Computed values

a Si vacancy with added 2 H near the interface of pseudomorphic Si0.5Ge0.5 on Si(001), 3.4 Å into the Si from interface 1 by HSE06 hybrid DFT (remark: one site in one model; not checked against measurements) => binding energy (positive if bound) relative to 2 separate atoms of interstitial H 6.8 Å into the Si (Fermi level at the VBM of Si0.5Ge0.5) 4.34 eV, binding energy (positive if bound) relative to 2 separate atoms of interstitial H 6.8 Å into the Si (Fermi level at mid-gap of Si0.5Ge0.5) 4.51 eV, binding energy (positive if bound) relative to 2 separate atoms of interstitial H 6.8 Å into the Si (Fermi level at the CBM of Si0.5Ge0.5) 3.36 eV